FeCo2Zn (P4/mmm) was studied in r²SCAN, where its Co–Zn nearest-neighbor distance equals 2.47 Å and its Fe–Co nearest-neighbor distance equals 2.47 Å. Within r²SCAN, monoclinic RuScZr (No. 12) is found to have a Zr–Ru nearest-neighbor distance of 2.67 Å and a Sc–Ru nearest-neighbor distance of 2.81 Å. trigonal O₆PbPtTi (No. 163) was studied in r²SCAN, where its Ti–O nearest-neighbor distance equals 1.96 Å, its Pt–O nearest-neighbor distance equals 2.00 Å and its Pb–O nearest-neighbor distance equals 2.21 Å. SmYbS3 (Cmcm) was studied in r²SCAN, where its Yb–S nearest-neighbor distance equals 2.62 Å and its Sm–S nearest-neighbor distance equals 2.76 Å. Within r²SCAN, orthorhombic Au₃Bi₂Ga (No. 44) is found to have an Au–Ga nearest-neighbor distance of 2.59 Å and an Au–Bi nearest-neighbor distance of 3.00 Å. monoclinic Ag₂P₇ (No. 12) was studied in r²SCAN, where its P–P nearest-neighbor distance equals 2.17 Å and its Ag–P nearest-neighbor distance equals 2.46 Å. Within r2SCAN+rVV10, tetragonal Cl₁₂Fr₄SbTl (No. 123) is found to have a Sb–Cl nearest-neighbor distance of 2.39 Å, a Tl–Cl nearest-neighbor distance of 2.60 Å and a Fr–Cl nearest-neighbor distance of 3.56 Å. hexagonal CuNbSe₂ (No. 186) was studied in r²SCAN, where its Cu–Se nearest-neighbor distance equals 2.31 Å and its Nb–Se nearest-neighbor distance equals 2.61 Å.